Sn₈AuPd [C222], -2% (001) biaxial strain / GGA-PBE / density of states within about 0.2 eV of the Fermi level 0.383 states/eV per atom / mean in-plane stress, positive in tension -2.326 GPa
SnCd₂Se₂Te [P3m1], P = 1.5 GPa / GGA-PBE / density of states within about 0.2 eV of the Fermi level 0.137 states/eV per atom